compound; case; theory; remark; result
hydroxylated α-cristobalite SiO2(101) (4.9 OH/nm², single silanols); "etch step (*O)TiF3 + HF(g) → *OH + TiF4(g) (HF breaking the last Ti-O back bond; once the site has reacted with 2 HF; Ti in place of the reacting Si atom; the site also has a dative bond to *OH), cell area 1.63 nm²"; HSE06-D3(BJ)//r2SCAN+rVV10 with a ωB97M-V cluster correction; "not checked against measurements; a better way to the gas may need less"; energy required to desorb the volatile reaction product 0.66 eV
NH on the Al/Ni-terminated (110) surface of NiAl at an initial O coverage of 10.7 atoms nm⁻²; supercell area of 0.94 nm²; optB88-vdW//rev-vdW-DF2; "the same calculation in rev-vdW-DF2 missed its lab check on clean surfaces; the surface itself rearranges; the layer rearranges into a higher form than its reference, and a lower one may exist"; "formation energy (reference species: NH3(g), H2(g)) -0.32 eV; ΔΔE_ads vs. clean surface (positive = weaker binding) 0.10 eV"